First-principles data

Calculations on TaTi₃C₂Si₂ (Pmm2, #25) (at 6 GPa) with OFR2 (remark: doubtful: the average over energy may be far from the value at the Fermi level itself, and can even change the other way) yield a density of states N(E) averaged over approximately EF ± 0.2 eV of 0.511 states/eV per atom. Calculations on U3Si (I4/mcm) with optB88-vdW yield a density of states N(E) averaged over approximately EF ± 0.2 eV of 2.188 states/eV per atom. Calculations on V₅Pd (C2/m, #12) with WC yield a density of states N(E) averaged over approximately EF ± 0.2 eV of 0.941 states/eV per atom. Calculations on NdCuIn₃ (I4mm, #107) with PBEsol yield a density of states N(E) averaged over approximately EF ± 0.2 eV of 1.521 states/eV per atom, a spin polarization around the Fermi energy of 75.96 % and a maximum atom-resolved spin moment of 3.163 Bohr magnetons. With r2SCAN, we obtain for Ti2Al3 (I4/mmm) a density of states N(E) averaged over approximately EF ± 0.2 eV of 0.671 states/eV per atom. Calculations on Nb4AlGeC2 (P-6m2) with LDA yield a density of states N(E) averaged over approximately EF ± 0.2 eV of 0.390 states/eV per atom. Calculations on ordered Mg₀.₅Zn₀.₅S₀.₅Se₀.₅ (P2/m, #10) (at 3 GPa) with r2SCAN yield a density of states N(E) averaged over approximately EF ± 0.2 eV of 0.121 states/eV per atom. Calculations on Ca₂HfSnPN₃ (Pm, #6) with MS-PBEl yield a density of states N(E) averaged over approximately EF ± 0.2 eV of 0.029 states/eV per atom. Calculations on D022-MgAl₃ with PBEsol yield a density of states N(E) averaged over approximately EF ± 0.2 eV of 0.387 states/eV per atom, an average vF of 12.12 10⁵ m/s, a Hill-averaged shear modulus GH of 34.58 GPa, a polycrystalline Young's modulus (Hill) of 88.99 GPa, a c11 of 108.4 GPa and a c12 of 52.33 GPa. With HSE06, we obtain for BaLa₂Ir (R-3m, #166) (under biaxial strain of +1% in the (0001) plane) a density of states N(E) averaged over approximately EF ± 0.2 eV of 0.761 states/eV per atom, a strain energy of 1.619 meV per atom and an average in-plane stress (tensile positive) of 0.631 GPa. With PBEsol, we obtain for Ca₈Co (Fm-3m, #225) ([110] axis strained by +1.5%, remaining dimensions unchanged) (remark: doubtful) a density of states N(E) averaged over approximately EF ± 0.2 eV of 0.789 states/eV per atom. Calculations on Au2GaSn2 (Cmc21) with optB88-vdW yield a density of states N(E) averaged over approximately EF ± 0.2 eV of 0.264 states/eV per atom. Calculations on LaTiP2 (R-3m) with r²SCAN-L yield a density of states N(E) averaged over approximately EF ± 0.2 eV of 0.583 states/eV per atom and an average vF of 3.860 10⁵ m/s. Calculations on La₃PdNi₂ (P4/mmm, #123) with LDA yield a density of states N(E) averaged over approximately EF ± 0.2 eV of 0.929 states/eV per atom. With vdW-DF-C09, we obtain for LaPtIn4Ga2 (P4/mmm) a density of states N(E) averaged over approximately EF ± 0.2 eV of 0.299 states/eV per atom. Calculations on Mo₂GaC (R3m, #160) with BLYP yield a density of states N(E) averaged over approximately EF ± 0.2 eV of 0.527 states/eV per atom and an average vF of 4.446 10⁵ m/s.